With r2SCAN, we obtain for interstitial O in a non-crystalline In-Ga-Zn mixed oxide (In:Ga:Zn = 1:3:2 by moles of metal) (at a site where it rests at charge 0 as a peroxide ion, with O bonded to Ga at 1.87 Å, Zn at 2.03 Å, and O bonded to Zn at 2.13 Å, In at 2.20 Å, Fermi level at the conduction band minimum, against ½O2) (remark: a learned potential made the glass; not checked against measurements, and a related check on crystals missed; a single hole may be bound too weakly; one site in one model) a formation energy of the defect in the -1 charge state of 0.08 eV.
With r2SCAN, we obtain for interstitial H near the interface of nitrided SiO2 on 4H-SiC(11-20) (1.5 Å into the amorphous SiO2 from interface 2, bonded to 1 N at charge +1, bonded to 1 Si at charge -1, Fermi level at the VBM of 4H-SiC, against H2 molecules) (remark: one site in one model; not checked against measurements) a formation energy, charge state -1 of 3.19 eV.